Computed values

At the r2SCAN+rVV10//rev-vdW-DF2 level, the reaction HI* → H* + I* on Ru(0001) precovered with 1.9 (EtCp) per nm² (slab area 1.59 × 10⁻¹⁴ cm² per cell) (remark: the same calculation in rev-vdW-DF2 missed its lab check on clean surfaces' barriers; any barrier to entering the layer is left out) shows an energy of the transition state relative to the gas-phase reactant of -0.67 eV. At the rev-vdW-DF2 level, the reaction Rh(EtCp)(cod)* → Rh(cyclo[C(CHCH3)CHCHCHCH])(cod)* + H* on Rh(211) precovered with 11.2 H per nm² (1.78 nm² cell, cod: 1,5-cyclooctadiene) (remark: this method missed its lab check on clean surfaces' barriers) shows an energy of the transition state relative to the gas-phase reactant of -1.65 eV and an energy of the transition state less that on the clean surface, both relative to the gas of 1.09 eV. According to rev-vdW-DF2, the surface reaction CH3CH2OH_ads → CH3CH2O_ads + H_ads on Mo(110) with 1.8 × 10¹⁴ cm⁻² of preadsorbed CH2CHCHCH2 (slab area 1.12 × 10⁻¹⁴ cm² per cell) (remark: this method missed its lab check on clean surfaces' barriers; the layer has a lower arrangement that the search missed; any barrier to entering the layer is left out) has an energy of the transition state relative to the gas-phase reactant of -0.57 eV. According to RPBE//rev-vdW-DF2, HCOOH* → CHOH* + O* on Cp-precovered Ir(111) (1.9 Cp/nm²) (slab area 1.61 × 10⁻¹⁴ cm² per cell) (remark: the layer has a lower arrangement that the search missed; any barrier to entering the layer is left out) has an energy of the transition state relative to the gas-phase reactant of 1.28 eV.